monoclinic ZrO2 in P21/c, Ba on Zr's site by HSE → r_min(Ba–O), charge state q = +2 2.37 Å, off-center displacement of Ba (charge state +2) 0.81 Å, r_min(Ba–O), charge state q = +1 2.38 Å, off-center displacement of Ba (charge state +1) 0.51 Å, r_min(Ba–O), charge state q = 0 2.35 Å, off-center displacement of Ba (charge state 0) 0.32 Å
baddeleyite-type hafnium oxide, Ba_Hf center by DD-RSH-CAM → r_min(Ba–O), charge state q = 0 2.34 Å, off-center displacement of Ba (charge state 0) 0.33 Å, r_min(Ba–O), charge state q = -1 2.34 Å, off-center displacement of Ba (charge state -1) 0.42 Å, r_min(Ba–O), charge state q = -2 2.32 Å, off-center displacement of Ba (charge state -2) 0.23 Å
sinoite (disilicon dinitride oxide), Ba_Si center by DD-RSH-CAM (remark: this charge state isn't settled) → r_min(Ba–O), charge state q = +3 2.29 Å, off-center displacement of Ba (charge state +3) 2.40 Å, r_min(Ba–O), charge state q = +2 2.28 Å, off-center displacement of Ba (charge state +2) 2.22 Å, r_min(Ba–O), charge state q = +1 2.34 Å, off-center displacement of Ba (charge state +1) 2.27 Å